When scission of surface-bound Co(CO)(NO) into surface-bound Co(CO) and NO on Co(0001) is calculated with r²SCAN+rVV10//rev-vdW-DF2 (remark: this method puts whole depositions too far uphill; a ligand is bound by another atom than usual), the ΔE<sub>r</sub> (each adsorbed species calculated separately) is 0.21 eV.

We ran rev-vdW-DF2//r²SCAN+rVV10 on the ligand transfer F* + BCl3 → Cl* + BFCl2, which hands Cl to a top Ga atom (originally bonded to 3 F and 2 O; already with 1 Cl in place of as many F) on fluorine-passivated β-Ga<sub>2</sub>O<sub>3</sub>(010) with 11.6 fluorine atoms per nm² (lateral cell area of 1.37 nm²) (remark: not checked against measurements; the ligand ends on another atom; the surface is metastable, as it has a lower form) and found that its energy of the separated products relative to the separated reactants is -0.88 eV.

When scission of surface-bound AlH<sub>2</sub>(CH<sub>3</sub>) into surface-bound AlH<sub>2</sub> and CH<sub>3</sub> on the Al termination of θ-CuAl<sub>2</sub>(001) is calculated with r²SCAN+rVV10//rev-vdW-DF2 (remark: this method puts whole depositions too far uphill), the ΔE<sub>r</sub> (each adsorbed species calculated separately) is 0.29 eV.

We ran RPBE//rev-vdW-DF2 on the H-transfer step from adsorbed CH<sub>3</sub>C(CH<sub>2</sub>)CH<sub>3</sub> to the Rh(111) surface, CH<sub>3</sub>C(CH<sub>2</sub>)CH<sub>3</sub>* → CH<sub>3</sub>C(CH)CH<sub>3</sub>* + H* (remark: not checked against measurements) and found that its ΔE<sub>r</sub> (each adsorbed species calculated separately) is -0.12 eV.

We ran r²SCAN+rVV10//rev-vdW-DF2 on the formation of MoN* and HF* from Mo(HF)N* on the Mo/N-terminated (001) facet of β-phase Mo<sub>2</sub>N (remark: this method puts whole depositions too far uphill) and found that its ΔE<sub>r</sub> (each adsorbed species calculated separately) is 0.32 eV.

When the reaction CHCHCHCHCHO* + O* → CCHCHCHCHO* + OH* on Ni(111) is calculated with r²SCAN+rVV10//rev-vdW-DF2 (remark: not checked against measurements), the ΔE<sub>r</sub> (each adsorbed species calculated separately) is 0.11 eV.

We ran r²SCAN+rVV10//rev-vdW-DF2 on the reaction C6H6* → CHCHCHCHCHCH* on W(110) (remark: not checked against measurements) and found that its ΔE<sub>r</sub> (each adsorbed species calculated separately) is -0.64 eV.

When the reaction CH2C(C)CH* → CH2CC* + CH* on Ru/Si-terminated CsCl-type RuSi(110) is calculated with r²SCAN+rVV10//rev-vdW-DF2 (remark: not checked against measurements), the ΔE<sub>r</sub> (each adsorbed species calculated separately) is 0.29 eV.

When the etch step (*Si)2SiF2 → the surface without it + SiF2(g) (SiF2 leaving; once the site has reacted with 1 HF) on Si(111) with every top Si atom bearing a single H (lateral cell area of 1.15 nm²) is calculated with RPBE//r²SCAN+rVV10 (remark: r2SCAN+rVV10 missed its lab check on desorption), the net reaction energy after product desorption is 2.04 eV.

When the reaction CH3C(CH2)CH3* → CH3C(CH2)CH2* + H* on Al-terminated RuAl(100) precovered with 1.9 tmm per nm² (1.07 nm² cell, tmm: trimethylenemethane) is calculated with RPBE//rev-vdW-DF2 (remark: not checked against measurements), the ΔE<sub>r</sub> (each adsorbed species calculated separately) is -0.35 eV.

When the reaction O-H* + Si(nBu)(OH)3 → O-Si(nBu)(OH)2* + H2O (Si(nBu)(OH)3 = butyltrihydroxysilane) on amorphous SiO<sub>2</sub> with a methylated surface, used as a model of SiOCH, having 2.8 Si-CH<sub>3</sub> and 1.4 OH per square nanometer (lateral cell area: 1.45 nm²) is calculated with rev-vdW-DF2//r²SCAN+rVV10 (remark: not checked against measurements; one patch of a glass that a learned potential made; the slab may have a lower form), the reaction energy to the adsorbed products, relative to the separated reactants is -0.65 eV, the reaction energy to the fully separated products, referenced to the separated reactants is -0.41 eV, the ΔE<sub>rxn</sub> (separated reactants → separated products, surface annealed) is -0.55 eV and the energy cost of desorbing the volatile by-product is 0.24 eV.

When the reaction C2H2* → 2 CH* on Si-terminated hexagonal MoSi2(10-11) is calculated with RPBE//rev-vdW-DF2 (remark: not checked against measurements), the ΔE<sub>r</sub> (each adsorbed species calculated separately) is 0.26 eV.